DFT results

Compound  Symmetry  System  Functional  Remark  Substitution energy [eV]
Li2MnBr5  No. 8  Cd-for-Mn substitution (CdMn), on 1 of 4 sublattice sites  PBEsol  -  0.61
CdAs2  I4122  Sr substituting for Cd, 1 in 16  HSE06  -  -1.53
MgZnGaAl2  No. 107  Li-for-Mg substitution (LiMg), on 1 of 5 sublattice sites  PBEsol  -  -0.17
Sc2PBi  No. 194  As-for-Bi substitution (AsBi), on 1 of 8 sublattice sites  vdW-DF2  doubtful: it includes the strain energy of another functional's geometry  -1.33
MoN  P3m1  Sn substituting for Mo, 1 in 18  HSE06  -  3.53
GeBiTe3  No. 162  Sb-for-Bi substitution (SbBi), on 1 of 6 sublattice sites  HSE06+D3(BJ)  doubtful: it includes the strain energy of another functional's geometry  0.43
VCo2Si3  No. 160  Fe-for-Co substitution (Fe_Co) (next to 5 Si and 3 V), on 1 of 8 sublattice sites  r2SCAN  -  0.86
Cu3BiSe4  No. 31  Cd-for-Cu substitution (CdCu) (site 1 of 2), on 1 of 12 sublattice sites  r²SCAN+rVV10  -  -0.72
Mo2V2S5Se3  Pm  Sb substituting for V (next to 1 S and 5 Se), 1 in 4  PBEsol  doubtful: it includes the strain energy of another functional's geometry  4.64
2H beta-gallium selenide  -  Be-for-Ga substitution (BeGa), on 1 of 16 sublattice sites  rMS-RPBEl  doubtful: it includes the strain energy of another functional's geometry  0.69
PtAu2Sn3  R-3c  In substituting for Sn, 1 in 12  r2SCAN  -  -0.29
Sn7Ge2Si5  No. 44  Bi-for-Sn substitution (BiSn) (site 6 of 7), on 1 of 14 sublattice sites  WC  doubtful: it includes the strain energy of another functional's geometry  0.78